Computed values

Q: What does SevenNet-l3i5 (machine-learned potential) give for orthorhombic HgCu2SiTe4 [Pmn2_1] (remark: without LO-TO splitting)?
A: The highest zone-center phonon frequency is 323 cm⁻¹.